We ran r²SCAN+rVV10 on C18H16Cl2N2O2 (P-1) and found that its energy separation ΔE to the next valence band is 0.06 eV.